DFT results

formula, system, theory, remark, result
θ-CuAl2 with P substituted on Al sites at the (101)[010] symmetric tilt grain boundary, "solute on the Al site 3.5 Å away from the interface plane, boundary area of 0.92 nm² per solute atom", r2SCAN, not checked against measurements; a lower structure of the clean boundary exists, energy change on moving the solute from a substitutional site in bulk CuAl2 to the segregation site -0.08 eV
S substituting for Cu at the coincidence interface of Al-terminated θ-CuAl2(001) with O-terminated α-quartz SiO2(0001), "solute on an Cu site 1.2 Å from the interface, one per 1.08 nm², 3:5 cell match, 15° rotation, SiO2 strain 3.5% and -0.4%", r2SCAN, "not checked against measurements; an idealized interface, with no sites tried inside the SiO2; the partner has distorted; the solute relaxes over 1 Å off that site", energy change on moving the solute from a substitutional site in bulk CuAl2 to the segregation site -2.01 eV
Cl substituting for Cu at the coincidence interface of Al-terminated θ-CuAl2(001) with two sheets of graphene, "solute coverage of one atom per 1.08 nm², surface unit cells matched 3:20, relative rotation 15°, 3.5% and -0.4% strain on graphene", rev-vdW-DF2, "not checked against measurements; an idealized interface, with no sites tried inside the graphene; the solute relaxes over 1 Å off that site", "solute binding energy at the most stable site relative to a substitutional site in bulk CuAl2, negative if bound -2.13 eV"
Cl substituting for Al at the metastable form of the coincidence interface of Al-terminated θ-CuAl2(001) with Ta-terminated WC-type TaN(0001), "one solute atom per 1.08 nm², matched at 3:15 surface cells, rotated by 15°, TaN strained by 0.1% and -3.7%", r2SCAN, "not checked against measurements; an idealized interface, with no sites tried inside the TaN; the clean interface may be only metastable", "solute binding energy at the most stable site relative to a substitutional site in bulk CuAl2, negative if bound -0.71 eV"